Compound, Space group, Functional, Remark, Lattice thermal conductivity along the a axis at room temperature from the Boltzmann transport equation with r2SCAN+U [W/(m K)], "Lattice thermal conductivity along the b axis at room temperature (BTE, r2SCAN+U) [W/(m K)]", "κ_ph ∥ c (300 K, BTE, r2SCAN with Hubbard U) [W/(m K)]", "Phonon thermal conductivity κ_ph in the direction where it is highest, from the Boltzmann equation with r2SCAN+U at room temperature [W/(m K)]", "Average lattice thermal conductivity of the isotopically pure crystal at room temperature (BTE, r2SCAN+U) [W/(m K)]"
NdCr3(BO3)4, R32, r2SCAN+U, without scattering by spins, 8.07, 8.07, 7.98, 8.07, 8.16
Al2FeO4, "I4_1/amd, No. 141", r2SCAN+U, without scattering by spins, 15.80, 15.80, 13.40, 15.80, 15.05
BiNiO3, "P-1, No. 2", r2SCAN+U, without scattering by spins, 3.52, 3.03, 3.04, 3.89, 3.22
BaSrMn2O6, P63/mmc, r2SCAN+U, without scattering by spins, 4.64, 4.64, 4.78, 4.78, 4.70
triclinic NiO6V2, -, r2SCAN+U, without scattering by spins, 6.19, 5.47, 5.88, 6.80, 5.80
CaO9V4, "P4/n, No. 85", r2SCAN+U, without scattering by spins, 10.35, 10.35, 4.38, 10.35, 8.42
GeMn2O4, "Fd-3m, No. 227", r2SCAN+U, without scattering by spins, 10.80, 10.80, 10.80, 10.80, 10.85
Ca2Mn3O8, "C2/m, No. 12", r2SCAN+U, without scattering by spins, 13.18, 18.70, 21.16, 21.19, 17.59
B2CrO6Sc, "R-3, No. 148", r2SCAN+U, without scattering by spins, 26.55, 26.55, 21.05, 26.55, 24.98
O4WZr, "I4_1/amd, No. 141", r2SCAN+U, without scattering by spins, 14.37, 14.37, 14.70, 14.70, 14.55
NiHfF6, R-3, r2SCAN+U, without scattering by spins, 3.95, 3.95, 5.69, 5.69, 4.54
As2CoO6, "P-31m, No. 162", r2SCAN+U, without scattering by spins, 23.80, 23.80, 12.40, 23.80, 20.02